## HfZr2SiO8 (space group Pmm2)
SevenNet-l3i5 (machine-learned potential) results
lowest optical phonon frequency at Γ (imaginary shown as negative): -220.2 cm-1

## monoclinic Cu1 H2 Na1 O2 (space group C2, no. 5)
MACE-MPA-0+D3(BJ) (machine-learned potential) results
lowest optical phonon frequency at Γ (imaginary shown as negative): 65.22 cm-1

## tetragonal ordered Cs0.5Li0.5PbCl3 (space group P4/mmm, no. 123)
PET-OMat-S (machine-learned potential) results
lowest optical phonon frequency at Γ (imaginary shown as negative): -179.5 cm-1

## omega-Ta (space group P6/mmm)
DFT (PBE) results
lowest optical phonon frequency at Γ (imaginary shown as negative): -107.7 cm-1

## cubic calcium chloride (space group Fm-3m, no. 225), +3.38% shear strain between [110] and [001]
DFT (PBEsol) results
lowest optical phonon frequency at Γ (imaginary shown as negative): 147.1 cm-1
mean electronic dielectric constant ε_∞: 3.224

## tetragonal cupric oxide (space group P42/mmc, no. 131), +1.5% shear strain between [110] and [001]
DFT (PBEsol) results
lowest optical phonon frequency at Γ (imaginary shown as negative): 169.5 cm-1

## ottemannite tin sesquisulfide, +2% biaxial strain in the (010) plane
rVV10 results
lowest optical phonon frequency at Γ (imaginary shown as negative): 26.53 cm-1

## AgBiCl4, sheet, on the lattice of NaBiCl4
DFT (PBEsol) results
lowest optical phonon frequency at Γ (imaginary shown as negative): 23.89 cm-1

## monoclinic In1 N6 Sc2 Y3 (space group Cm, no. 8)
PET-OMat-S (machine-learned potential) results
lowest optical phonon frequency at Γ (imaginary shown as negative): 103.3 cm-1

## hexagonal C2 Si1 Ti1 (space group P63mc, no. 186), on the lattice of HfSiC2
DFT (PBEsol) results
lowest optical phonon frequency at Γ (imaginary shown as negative): 110.6 cm-1

## chalcopyrite magnesium silicon phosphide
DFT (PBE) results
lowest optical phonon frequency at Γ (imaginary shown as negative): 122.3 cm-1

## tetragonal tungsten disilicide
revPBE results
lowest optical phonon frequency at Γ (imaginary shown as negative): 257.0 cm-1

## cubic Bi1 K2 O6 Ta1 (space group Fm-3m, no. 225)
MACE-MPA-0 (machine-learned potential) results
lowest optical phonon frequency at Γ (imaginary shown as negative): 88.89 cm-1

## orthorhombic Cu1 O6 Sr2 Tl2 (space group Cmce, no. 64)
MACE-MPA-0 (machine-learned potential) results
lowest optical phonon frequency at Γ (imaginary shown as negative): -55.02 cm-1

## IrCuAl2 (space group P4/mmm), -2% biaxial strain in the (100) plane
PET-OMat-S (machine-learned potential) results
lowest optical phonon frequency at Γ (imaginary shown as negative): 115.8 cm-1

## bismuth telluride, atomically thin sheet, -1% biaxial strain in its plane
DFT (PBEsol) results
lowest optical phonon frequency at Γ (imaginary shown as negative): 38.01 cm-1